DFT results

Q: What does r2SCAN+rVV10 give for the reaction O-H* + ZrCl4 → O-ZrCl3* + HCl (first ligand exchange) on OH-functionalized Si(100)-(2×1) with one OH/H pair on each dimer, identically oriented throughout the row (1.18 nm² supercell) (remark: its k-points omit Γ, so the gap may be too wide)?
A: The highest occupied orbital energy E_HOMO of the unreacted slab (vacuum level at zero) is -4.94 eV, the energy of the slab's lowest unoccupied state relative to the vacuum level before reaction is -3.39 eV and the energy of the slab's highest occupied state with respect to vacuum after reaction and desorption of any gaseous byproduct is -5.98 eV.

Q: What does r2SCAN+rVV10 give for the etch step (*O)2SiF2 + HF(g) + HF(g) → (*O)SiF3 + *OH + HF(g) (HF breaking the Si-O back bond, with a second HF as the proton's relay; once the site has reacted with 1 HF) on amorphous SiO2 surface with 1.4 free OH/nm² (at the Si atom initially bonded to two F (1.58, 1.58 Å) and two O (1.59, 1.60 Å), 1.60 Å bond cleaved, 1.45 nm² surface cell) (remark: one patch of a glass that a learned potential made; one site of one small amorphous model; the surface is metastable, as it has a lower form)?
A: The slab valence band maximum (VBM) including surface states, relative to vacuum, before reaction is -8.13 eV, the slab LUMO energy vs. vacuum before the reaction step is -2.26 eV and the Δμz per cell (TS − initial surface, z pointing out of the surface) is 0.04 e Å.

Q: What does r2SCAN+rVV10 give for the reaction N-SiH2(NEt2)* + H → N-SiH(NEt2)* + H2 (hydrogen abstraction by a radical; following N-H* + SiH2(NEt2)2 → N-SiH2(NEt2)* + HNEt2; the grafted Si is bonded to one NH of the surface) on β-Si3N4(0001) (NH2: 6.0/nm², NH: 6.0/nm²) (1.50 nm² supercell)?
A: The highest occupied orbital energy E_HOMO of the unreacted slab (vacuum level at zero) is -4.36 eV, the energy of the slab's lowest unoccupied state relative to the vacuum level before reaction is -0.60 eV, the energy of the slab's highest occupied state with respect to vacuum after reaction and desorption of any gaseous byproduct is -3.78 eV and the position of the reacted slab's lowest empty electronic state relative to E_vac after release of any product gas is -1.72 eV.